PBE0-D3(BJ)/SMD//B3LYP-D4 gives the aqueous-phase reaction between HCl and Se(GeH3)(GeH2OH) forming SeH(GeH3) and GeH2Cl(OH) (undissociated species, c = 1 mol/L, pure H2O as implicit solvent only) (remark: checked against only a few measurements) a Gibbs energy of reaction at 25 °C of -19.9 kJ/mol.

ωB97M-V/C-PCM//B3LYP-D4 predicts that the aqueous-phase reaction between CH3C(O)OOH and Ge(GeH3)(OGeH3)3 forming CH3COOH and Ge(OGeH3)4 (undissociated species, c = 1 mol/L, pure H2O as implicit solvent only) (remark: checked against only a few measurements) has a Gibbs energy of reaction at 25 °C of -368.2 kJ/mol.